{"formula": "alpha-quartz silica", "case": "Ge-As pair (Ge_{Si}–As_{Si}), charge 0, spin 1/2, about C1 symmetry, nucleus: O with 1 Si at 1.63 Å and 1 As at 1.73 Å, 1.73 Å from the atom with the most spin", "xc": "PBEsol on HSE06 geometries", "remark": "this charge is never the stable one", "isotropic ¹⁷O hyperfine coupling a [MHz]": -29.4, "axial ¹⁷O hyperfine coupling b (A∥ = a + 2b) [MHz]": -6.12, "quadrupole coupling eQVzz/h of ¹⁷O [MHz]": -7.38, "net spin on the atom (in its Voronoi cell) [electrons]": 0.034}
{"formula": "monoclinic HfO2", "sg": "P21/c", "case": "interstitial Ru, charge -1, spin 1/2, about C1 symmetry, nucleus: O with 1 Ru at 2.11 Å and 4 Hf at 2.13 to 2.35 Å, 2.11 Å from the atom with the most spin", "xc": "r²SCAN on HSE06 geometries", "remark": "this charge is never the stable one; in a test radical the isotropic part was over 25% off the all-electron value", "isotropic ¹⁷O hyperfine coupling a [MHz]": -9.93, "axial ¹⁷O hyperfine coupling b (A∥ = a + 2b) [MHz]": -0.94}